Simulation summary

When Nb randomly substituted for Ni in NiSi (space group Pnma) (24% of Ni sites, equivalent to 12.0 per 100 total lattice sites, no thermal vibrations, isotropic average) is calculated with PBEsol + Kubo-Greenwood (remark: the lattice partly rebuilt itself on relaxing; a cell changed shape, which a film might not allow; not fully relaxed), the residual (zero-temperature) resistivity is 206 μΩ·cm and the specific residual resistivity of the defects ρ0/c is 17 μΩ cm per % of sites. When Ti randomly substituted for Al in IrAl (space group Pm-3m) (12% of Al sites, equivalent to 6.1 per 100 total lattice sites, no thermal vibrations, isotropic average) is calculated with PBEsol + Kubo-Greenwood (remark: over 15% unsure, as the sampled cells differ; spin-orbit coupling, which is left out, would probably raise it; a cell changed shape, which a film might not allow), the residual (zero-temperature) resistivity is 71.5 μΩ·cm and the specific residual resistivity of the defects ρ0/c is 12 μΩ cm per % of sites. We ran PBEsol + Kubo-Greenwood on Ru24Ta36N40 with an amorphous structure (quenched from the melt, no thermal motion) (remark: the same calculation in r2SCAN missed its lab check on glasses; the true value may be far higher, owing to localization; not fully relaxed; a learned potential made the glass) and found that its ρ(T → 0) is 332 μΩ·cm. We ran PBEsol + Kubo-Greenwood on Nb randomly substituted for Al in RuAl (space group Pm-3m) (24% of Al sites, equivalent to 11.8 per 100 total lattice sites, no thermal vibrations, isotropic average) and found that its residual (zero-temperature) resistivity is 66.8 μΩ·cm and its specific residual resistivity of the defects ρ0/c is 5.7 μΩ cm per % of sites. We ran PBEsol + Kubo-Greenwood on amorphous Ru30Al45C25 (melt-quenched, atoms at rest) (remark: the same calculation in r2SCAN missed its lab check on glasses; the true value may be far higher, owing to localization; some light atoms bonded to each other; not fully relaxed; a learned potential made the glass) and found that its ρ(T → 0) is 370 μΩ·cm. We ran r2SCAN + Kubo-Greenwood on PBEsol geometries on Ru65Zr35 with an amorphous structure (quenched from the melt, no thermal motion) (remark: this method missed its lab check on glasses; a learned potential made the glass) and found that its ρ(T → 0) is 136 μΩ·cm. We ran LDA + Kubo-Greenwood on PBEsol geometries on randomly placed Ga atoms on W sites in W (space group Im-3m) (12.0 per 100 lattice sites, atoms at rest, averaged over directions) (remark: spin-orbit coupling, which is left out, would probably raise it) and found that its residual (zero-temperature) resistivity is 111 μΩ·cm and its specific residual resistivity of the defects ρ0/c is 9.2 μΩ cm per % of sites. We ran r2SCAN + Kubo-Greenwood on PBEsol geometries on Si randomly substituted for Co in Co2Si (space group Pnma) (6.2 per 100 lattice sites, i.e. 9% of the Co sublattice, ferromagnetic initialization, static lattice, directionally averaged, two-current model) (remark: may be somewhat high, as the method gives the perfect crystal a resistivity too; spin mixing could raise it; the host has few or slow carriers, so it may be off severalfold; any ferromagnetism of this host is weak, and may not be real; this functional tends to overestimate metals' moments) and found that its residual (zero-temperature) resistivity is 173 μΩ·cm and its specific residual resistivity of the defects ρ0/c is 28 μΩ cm per % of sites. When Sb randomly substituted for Al in NiAl (space group Pm-3m) (24% of Al sites, equivalent to 11.8 per 100 total lattice sites, no thermal vibrations, isotropic average) is calculated with PBEsol + Kubo-Greenwood (remark: a cell changed shape, which a film might not allow), the residual (zero-temperature) resistivity is 33.3 μΩ·cm and the specific residual resistivity of the defects ρ0/c is 2.8 μΩ cm per % of sites. When Ge randomly substituted for Al in Al3Sc (space group Pm-3m) (8% of Al sites, equivalent to 5.8 per 100 total lattice sites, no thermal vibrations, isotropic average) is calculated with r2SCAN + Kubo-Greenwood on PBEsol geometries, the residual (zero-temperature) resistivity is 13.4 μΩ·cm and the specific residual resistivity of the defects ρ0/c is 2.3 μΩ cm per % of sites. When Sb randomly substituted for Si in TiSi2 (space group Fddd) (4% of Si sites, equivalent to 2.9 per 100 total lattice sites, no thermal vibrations, isotropic average) is calculated with LDA + Kubo-Greenwood on PBEsol geometries (remark: the extrapolation to zero broadening is over 20% unsure; may be somewhat high, as the method gives the perfect crystal a resistivity too), the residual (zero-temperature) resistivity is 5.1 μΩ·cm and the specific residual resistivity of the defects ρ0/c is 1.8 μΩ cm per % of sites. When antisite disorder in YSi (space group Cmcm) (long-range order parameter 0.75, where 1 is ordered and 0 random, atoms at rest, averaged over directions) is calculated with r2SCAN + Kubo-Greenwood on PBEsol geometries (remark: not checked against measurements; the lattice partly rebuilt itself on relaxing; a cell changed shape, which a film might not allow), the residual (zero-temperature) resistivity is 235 μΩ·cm. When Ga randomly substituted for Rh in Rh (space group Fm-3m) (c = 12.0/100 per lattice site, no phonons, direction-averaged) is calculated with r2SCAN + Kubo-Greenwood on PBEsol geometries, the residual (zero-temperature) resistivity is 41.5 μΩ·cm and the specific residual resistivity of the defects ρ0/c is 3.5 μΩ cm per % of sites. We ran PBEsol + Kubo-Greenwood on Nb randomly substituted for Cu in Cu (space group Fm-3m) (c = 5.8/100 per lattice site, no phonons, direction-averaged) and found that its residual (zero-temperature) resistivity is 88.7 μΩ·cm and its specific residual resistivity of the defects ρ0/c is 15 μΩ cm per % of sites. When Hf randomly substituted for Al in Al (space group Fm-3m) (c = 12.0/100 per lattice site, no phonons, direction-averaged) is calculated with LDA + Kubo-Greenwood on PBEsol geometries, the residual (zero-temperature) resistivity is 60.5 μΩ·cm and the specific residual resistivity of the defects ρ0/c is 5.0 μΩ cm per % of sites. We ran r2SCAN + Kubo-Greenwood on PBEsol geometries on W36Si24C40 with an amorphous structure (quenched from the melt, no thermal motion) (remark: this method missed its lab check on glasses; glasses richer in Si come out far too low; some light atoms bonded to each other; a learned potential made the glass) and found that its ρ(T → 0) is 265 μΩ·cm. We ran r2SCAN + Kubo-Greenwood on PBEsol geometries on W72B18N10 with an amorphous structure (quenched from the melt, no thermal motion) (remark: this method missed its lab check on glasses; a learned potential made the glass) and found that its ρ(T → 0) is 163 μΩ·cm. We ran r2SCAN + Kubo-Greenwood on PBEsol geometries on Ru65W35 with an amorphous structure (quenched from the melt, no thermal motion) (remark: this method missed its lab check on glasses; a learned potential made the glass) and found that its ρ(T → 0) is 117 μΩ·cm. We ran PBEsol + Kubo-Greenwood on F randomly substituted for Ni in Ni2Si (space group Pnma) (9% of Ni sites, equivalent to 6.2 per 100 total lattice sites, no thermal vibrations, isotropic average) (remark: many defects may have changed form on relaxing) and found that its residual (zero-temperature) resistivity is 117 μΩ·cm and its specific residual resistivity of the defects ρ0/c is 19 μΩ cm per % of sites. We ran PBEsol + Kubo-Greenwood on a random distribution of interstitial boron in Co (space group P6_3/mmc) (12.0 defects per 100 lattice sites, initialized ferromagnetically, no phonons, orientationally averaged, Mott two-current model without spin mixing) (remark: not checked against measurements; spin mixing could raise it; functionals differ widely on it; from only two cells; many defects may have changed form on relaxing; a cell changed shape, which a film might not allow) and found that its residual (zero-temperature) resistivity is 48.9 μΩ·cm and its specific residual resistivity of the defects ρ0/c is 4.1 μΩ cm per % of sites. When randomly placed B atoms on N sites in ZrN (space group Fm-3m) (12.0 per 100 lattice sites, or 24% of the N sites, atoms at rest, averaged over directions) is calculated with LDA + Kubo-Greenwood on PBEsol geometries, the residual (zero-temperature) resistivity is 32.9 μΩ·cm and the specific residual resistivity of the defects ρ0/c is 2.7 μΩ cm per % of sites. When Ir randomly substituted for Cu in CuAl2 (space group I4/mcm) (36% of Cu sites, equivalent to 11.9 per 100 total lattice sites, no thermal vibrations, isotropic average) is calculated with PBEsol + Kubo-Greenwood, the residual (zero-temperature) resistivity is 31.4 μΩ·cm and the specific residual resistivity of the defects ρ0/c is 2.6 μΩ cm per % of sites. When Cl randomly substituted for Ir in Ir (space group Fm-3m) (c = 2.9/100 per lattice site, no phonons, direction-averaged) is calculated with LDA + Kubo-Greenwood on PBEsol geometries, the residual (zero-temperature) resistivity is 14.6 μΩ·cm and the specific residual resistivity of the defects ρ0/c is 5.1 μΩ cm per % of sites. We ran PBEsol + Kubo-Greenwood on Al2La with an amorphous structure (quenched from the melt, no thermal motion) (remark: the same calculation in r2SCAN missed its lab check on glasses; a learned potential made the glass) and found that its ρ(T → 0) is 161 μΩ·cm. We ran LDA + Kubo-Greenwood on PBEsol geometries on randomly placed Si atoms on Zr sites in Zr2Si (space group I4/mcm) (6.2 per 100 lattice sites, or 9% of the Zr sites, atoms at rest, averaged over directions) and found that its residual (zero-temperature) resistivity is 118 μΩ·cm and its specific residual resistivity of the defects ρ0/c is 19 μΩ cm per % of sites. When Ru60W15C25 with an amorphous structure (quenched from the melt, no thermal motion) is calculated with r2SCAN + Kubo-Greenwood on PBEsol geometries (remark: this method missed its lab check on glasses; some light atoms bonded to each other; a learned potential made the glass), the ρ(T → 0) is 136 μΩ·cm. We ran PBEsol + Kubo-Greenwood on randomly placed Al vacancies in Sc2Al (space group P63/mmc) (5.9 per 100 lattice sites, or 18% of the Al sites, atoms at rest, averaged over directions) (remark: many defects may have changed form on relaxing) and found that its residual (zero-temperature) resistivity is 174 μΩ·cm and its specific residual resistivity of the defects ρ0/c is 30 μΩ cm per % of sites. When Rh35Ti65 with an amorphous structure (quenched from the melt, no thermal motion) is calculated with PBEsol + Kubo-Greenwood (remark: the same calculation in r2SCAN missed its lab check on glasses; a learned potential made the glass), the ρ(T → 0) is 149 μΩ·cm.